First-principles data

We ran PBEsol on HSE06 geometries on Ga on Zr's site next to Ga on Zr's site in monoclinic ZrO2 in P21/c (charge -1, spin 1/2, about C1 symmetry, nucleus: Ga with 6 O at 1.93 to 2.07 Å, part of the defect, 1.98 Å from the atom with the most spin) (remark: this charge is never the stable one) and found that its ⁶⁹Ga quadrupole coupling constant is 14.6 MHz and its integrated spin magnetization in the atom's Voronoi volume is -0.007 electrons.

When interstitial H near the Al2O3/In-terminated InAs(001) interface (0.9 Å into the amorphous Al2O3 from interface 2, the lower cation-terminated (001) face of InAs against Al2O3, bonded to 1 O at charge +1, bonded to 1 Al at charge -1) is calculated with hybrid DFT (HSE06) (remark: one site in one model; one charge is only metastable; includes a wider rearrangement of the stack; not converged with the cell's size; its depth differs with its charge; this method missed its lab check; includes rebonding), the total mass-weighted displacement, +1/-1 is 17.5 amu^½ Å.

When atomic O adsorbed on Si-terminated Mo3Si(110) precovered with 17.7 Si per nm² (1.35 nm² cell) is calculated with optB88-vdW//rev-vdW-DF2 (remark: the same calculation in rev-vdW-DF2 missed its lab check on clean surfaces; the search may have missed a lower arrangement of the layer), the formation energy relative to H2O(g) and H2(g) is -1.62 eV and the change in adsorption energy relative to the clean surface (positive = weaker binding) is -0.86 eV.

When Ru(CH2CHCHCH2)(CO)3* → Ru(CO)3* + CH2CHCHCH2* on CO-precovered Ru(0001) (7.5 CO/nm²) (in-plane cell area 1.59 nm²) is calculated with harmonic transition-state theory on r2SCAN+rVV10//rev-vdW-DF2 (remark: the same calculation in rev-vdW-DF2 missed its lab check on clean surfaces' barriers; the saddle has no imaginary mode on a rigid slab; may be too fast, as any rise to the separated fragments isn't counted), the log10 of the forward rate coefficient in s⁻¹ at 200 °C is 0.0, the log10 of the forward rate coefficient in s⁻¹ at 300 °C is 2.5, the log10 of the forward rate coefficient in s⁻¹ at 400 °C is 4.2 and the common logarithm of the reaction probability per surface collision from the gas phase at 300 °C, layer blocking not included is 0.0.

When F at an interstitial site paired with a vanadium-on-Si substitution in 4H-silicon carbide (4H polytype, charge -1, spin 1/2, on the hexagonal site of Si, about Cs symmetry, nucleus: Si with 1 F at 1.88 Å and 4 C at 1.91 to 1.94 Å, 3.08 Å from the atom with the most spin, mean of 2 alike) is calculated with hybrid DFT (HSE06) (remark: a mean over unlike nuclei or directions), the integrated spin magnetization in the atom's Voronoi volume is 0.009 electrons, the Ns↑ − Ns↓ in the atom's PAW sphere is 0.003 electrons and the local p-channel spin population (PAW-sphere projection) is 0.005 electrons.

When an O atom (bonded to 3 Ga; 2.55 Å from the defect) at interstitial H (charge -1; as H on metal; nearest metals Ga at 1.6 Å, Ga at 1.6 Å, Ga at 2.9 Å, Ga at 3.0 Å and Ga at 3.3 Å) in amorphous Ga-Zn mixed oxide with a molar Ga-to-Zn ratio of 5:1 is calculated with DFT (r2SCAN) (remark: not checked against measurements; a learned potential made the glass; usually not the lowest form at this charge; without the cell's charged background, about 0.2 eV higher per unit of positive charge; with the core hole its sign may differ), the initial-state O 1s core-level shift (CLS) from the mean O binding energy in the defect-free film is 0.25 eV and the O 1s BE shift (initial state only, same atom, defective minus pristine) is 0.00 eV.

When Ga-site-doped GaN (P63mc, [In]/([In]+[Ga]) = 2.78%, N_In = 1.2×10²¹ cm⁻³) (without spin-orbit coupling, periodic arrangement of neutral dopant atoms, undoped bulk r2SCAN cell dimensions) is calculated with HSE06 on r2SCAN geometries (remark: not checked against measurements), the number of free carriers per dopant atom in the host bands is 0.00, the calculated energy gap of the pure host crystal is 3.199 eV and the calculated doped-supercell band gap (filled to empty bands, sampled k-points) is 3.144 eV.

We ran rev-vdW-DF2 on r2SCAN+rVV10 geometries on the reaction Sr-O + NH3 → Sr-NH2 + H-O of one molecule with one Sr-O bond in non-crystalline SrTiO3 (at one 2.5 Å bond picked as typical, with the attacked Sr bonded to 8 O, and the leaving O to 1 Ti and 4 Sr at angles of 87°, 95°, 104° and 105° to the bond) (remark: barely checked against measurements; a learned potential made the glass; other bonds change too; probably about 0.2 eV too low, to judge by coupled cluster on molecules; the search is unsure in glasses with a metal; the attacked bond doesn't fully break) and found that its transition-state energy relative to the gas-phase molecule and pristine glass is 1.87 eV.

We ran ωB97M-V//r2SCAN+rVV10 on CoCp(CO)2 adsorbed on a free monolayer of WS2 (adsorbed without dissociation, 0.72/nm²) (remark: not checked against measurements) and found that its adsorption energy E_ads (negative = exothermic) is -0.61 eV.

When the W–La complex (W(Hf)–La(Zr)) in HZO in Pc, monoclinic (polar orthorhombic phase, Hf and Zr in alternate (001) planes, charge -1, spin 1, about C1 symmetry, nucleus: O with 1 W at 2.06 Å, 1 Hf at 2.15 Å and 1 Zr at 2.17 Å, 2.06 Å from the atom with the most spin) is calculated with r2SCAN on HSE06 geometries, the eQV_zz/h at the ¹⁷O nucleus is 2.70 MHz and the integrated spin magnetization in the atom's Voronoi volume is 0.071 electrons.

When the transition state for Cl diffusion into Cu(111) (Cl coverage 2.0 nm⁻², path between the lowest-energy surface site and the lowest-energy site at 2.15–4.3 Å depth) is calculated with rev-vdW-DF2 (remark: a whole plane shifted sideways, so it may depend on the slab's size; the saddle leads to a state with a displaced host atom), the vertical offset of Cl above the highest atoms of the clean substrate is -2.09 Å and the Cl–Cu nearest-neighbour distance is 2.31 Å.

We ran B3LYP-D4/C-PCM with no outer waters on aqueous [Au(C5H7O2)(OH)]⁻ (linear, singlet, ligand bound by 1 C; ligand, in any protonation state: acetylacetonate) and found that its largest harmonic wavenumber is 3788 cm^-1.

We ran optB88-vdW//rev-vdW-DF2 on the reaction TiCp2* → Ti(Cp)* + (Cp)* on Si/Ti-terminated Ti5Si3(0001) (remark: this method puts whole depositions too far uphill; the program warned about an electronic state) and found that its ΔE_rxn (species adsorbed separately) is -0.25 eV.

When Sr-Hf codoped zincblende AlN with 4.17% and 4.17% of the cations replaced, respectively (relaxed lattice parameters and positions (zero stress), one Al44Sr2Hf2N48 SQS, no configurational averaging) is calculated with DFT (r2SCAN) (remark: not checked against measurements), the lattice constant a is 4.441 Å.

We ran transition-state theory on PBEsol on a stepped Pd(100) surface with a single W adatom at a close-packed step (remark: the same calculation in r2SCAN+rVV10 missed its lab check on barriers; the adatom is metastable, as it's lower once it enters or rearranges the surface) and found that its per-path rate constant for hopping along the foot of the step at 25 °C is 8.8e-08 s⁻¹, its per-path rate constant for hopping along the foot of the step at 100 °C is 0.00077 s⁻¹, its per-path rate constant for hopping along the foot of the step at 250 °C is 24 s⁻¹ and its per-path rate constant for hopping along the foot of the step at 400 °C is 7500 s⁻¹.

When an added O atom (bonded to 1 Si at 1.58 Å and 1 Ti at 1.84 Å with an angle of 134°; 1.8 Å into the amorphous SiO2 from the electrode's outer plane) at interstitial O (1.8 Å into the amorphous SiO2 from the electrode's outer plane) in a stack of TiN(001)/a-SiO2/TiN(001) stack with 1.7 extra O atoms per nm² is calculated with DFT (r2SCAN) (remark: one small model of the interface), the ground-state Bader charge of O is -1.43 e and the electron gain Δn at the core-hole site (bands within ~1 eV of EF) is -0.01.

When W on Hf's site near the interface of monoclinic HfO2(001) on amorphous SiO2 (1.1 Å into monoclinic HfO2 from interface 2, site bonded to 7 O) is calculated with hybrid DFT (HSE06) (remark: one site in one model), the total spin magnetic moment (q = -3) is 3 Bohr magnetons, the shortest bond length of the W atom, to O, charge state -3 is 2.001 Å, the IAO-based partial atomic charge on W at total charge -3 is 1.14 e and the highest Hirshfeld atomic spin density, on W, q = -3 is 2.27 Bohr magnetons.

We ran harmonic transition-state theory on rev-vdW-DF2 on the reaction W(cyclo[CCHCHCHCHCH])* → W* + cyclo[CCHCHCHCHCH]* on Si-terminated tetragonal WSi2(112) precovered with 14.5 Si per nm² (in-plane cell area 1.24 nm²) (remark: this method missed its lab check on clean surfaces' barriers; the surface itself rearranges; the layer rearranges into a higher form than its reference, and a lower one may exist; the search may have missed a lower arrangement of the layer) and found that its log10 of the forward rate coefficient in s⁻¹ at 200 °C is 3.6, its log10 of the forward rate coefficient in s⁻¹ at 300 °C is 5.4 and its log10 of the forward rate coefficient in s⁻¹ at 400 °C is 6.7.

We ran HISS on intact Si–Si bond close to the Si4O5N2/Si(001) interface (0.1 Å into the a-Si4O5N2 from interface 2) (remark: one site in one model; shallow levels aren't counted; a lower state of another sort isn't counted) and found that its defect charge stable across the Si bandgap is 0.00 e.

We ran PBEsol on HSE06 geometries on the N–Be complex (N(B)–Be(B)) in hexagonal boron nitride (at the measured lattice, charge 0, spin 1/2, about Cs symmetry, nucleus: N with 3 B at 1.43 to 1.44 Å, 2.89 Å from the atom with the most spin) (remark: the sign means little, as η is near 1) and found that its ¹⁴N nuclear quadrupole coupling constant is -0.31 MHz.

When N on O's site next to Nb on Hf's site in monoclinic HfO2 in P21/c (charge 0, on the O site with 4 Hf at 2.14 to 2.25 Å, atom: Nb with 1 N at 1.94 Å and 6 O at 1.98 to 2.24 Å, part of the defect) is calculated with DFT (r2SCAN), the ground-state Bader charge of Nb is 2.72 e.

When the gas-phase ion-pair formation e⁻ + Sc(NH2)(NEtMe)2 → Sc(NH2)(NEtMe)⁻ + NEtMe⁺ (rearranged) + e⁻ is calculated with B2GP-PLYP-D3(BJ)//ωB97X-D3(BJ) (remark: not checked against measurements), the thermochemical threshold at 0 K is 8.38 eV.

When a near-interface O vacancy complexed with 2 H atoms at a-HfO2/monolayer MoS2 (1.1 Å into the a-HfO2 from interface 1) is calculated with r2SCAN+rVV10 (remark: one site in one model; the passivant doesn't stay bonded at the defect; the defect moves or rebonds away from this site; the same calculation in HSE06 missed its lab check), the Et − EV (+4/+2, ML MoS2) is 1.72 eV.

When an O atom (bonded to 2 In and 1 Zn at 1.93 to 2.12 Å) in amorphous In-Zn oxide (In:Zn = 1:3) (defect-free, quenched sample 5) is calculated with LAK on r2SCAN geometries (remark: such values missed their lab check; a learned potential made the glass), the ¹⁷O quadrupolar coupling constant C_Q is 4.31 MHz.

When diffusion of the pair of substitutional Sb and a vacancy on Si sites along the (011) twin boundary in C54 TiSi2 (a shortest, c longest) is calculated with DFT-PBEsol (remark: not checked against measurements), the energy of the defect at the boundary minus that of the same defect in bulk TiSi2 is -1.06 eV.

When an ordered monolayer of the carboxylic acid C13H26O2 (R-COOH → RCOO* + H*, R = dodecyl, H* on a surface anion) on bare La2O3(0001) in its hexagonal polymorph (packing density 3.74 molecules/nm², 2 per supercell) is calculated with BEEF-vdW on rev-vdW-DF2 geometries (remark: not checked against measurements; includes a rearrangement of the surface), the reaction energy per molecule relative to the uncoated surface and gas-phase molecules (negative = favorable) is -2.27 eV.

When the reaction Ir(EtCp)(cod)* → Ir(cyclo[CCH2CH2CHCHCH2CH2CH])(EtCp)* + H* on Ir(211) precovered with 7.7 CO per nm² (1.82 nm² cell, cod: 1,5-cyclooctadiene) is calculated with RPBE//rev-vdW-DF2 (remark: the barrier may be too high, as the path starts above the reactants' lowest state; the reactant is unbound in this method, so this means little), the transition-state energy relative to the adsorbed reactant is 2.90 eV.

When the 20 non-hydroxyl O atoms (those within 4 Å of the defect) at an O vacancy holding two H (charge +2; as one H on metal and a hydroxyl; the missing O was bonded to 1 In, 1 Ga and 1 Zn; nearest metals Ga at 2.0 Å, In at 2.2 Å, Zn at 2.2 Å, Ga at 3.2 Å and Ga at 3.8 Å) in amorphous 1:4:1 indium-gallium-zinc oxide is calculated with DFT (r2SCAN) (remark: not checked against measurements; a learned potential made the glass; without the cell's charged background, about 0.2 eV higher per unit of positive charge), the mean O 1s binding energy shift in the initial-state approximation, relative to the same atoms without the defect is 0.13 eV.

When the ligand transfer O* + CCl4 → O-CCl3* + Cl*, which hands Cl to a top Ni atom (originally bonded to 5 O) on clean (100) surface of NiO (surface area of 1.38 nm² per cell) is calculated with RPBE//r2SCAN+rVV10 (remark: not checked against measurements; a spin crossing wasn't calculated; its electronic state is in doubt; other bonds change too), the ETS − E_intermediate is 1.57 eV, the TS energy relative to separated reactants is 1.56 eV, the reverse activation energy is 2.52 eV and the overall barrier height, max(Ej − Ei) for state j after state i is 1.57 eV.

We ran HSE06 on r2SCAN geometries on an O atom (bonded to 1 Ga and 2 Zn; 2.97 Å from the defect) at interstitial H (charge +1; as a hydroxyl; nearest metals Ga at 2.4 Å, Zn at 2.5 Å, Zn at 2.6 Å, Ga at 2.8 Å and Ga at 3.1 Å) in amorphous Ga-Zn mixed oxide with a molar Ga-to-Zn ratio of 2:1 (remark: such values missed their lab check; a learned potential made the glass) and found that its ¹⁷O quadrupolar coupling constant C_Q is 5.42 MHz.

We ran r2SCAN+rVV10//rev-vdW-DF2 on SiH2F(ads) → SiHF(ads) + H(ads) on clean Si-terminated ZrSi2(021), axes c < a < b (remark: not checked against measurements) and found that its ΔE_rxn (species adsorbed separately) is -0.37 eV.

We ran RPBE//rev-vdW-DF2 on the reaction NiCp(NO)(g) + Al(CH3)3(g) → NiAl(s) + CpH(g) + CO(g) + 1/2 N2(g) + 2 CH4(g) (remark: this method missed its lab check, putting depositions too far uphill) and found that its electronic energy change of the reaction, ΔE is -2.95 eV, its reaction free energy ΔG(T = 200 °C, pi = 1 bar for each gas) is -4.39 eV, its reaction free energy ΔG(T = 300 °C, pi = 1 bar for each gas) is -4.67 eV and its reaction free energy ΔG(T = 400 °C, pi = 1 bar for each gas) is -4.94 eV.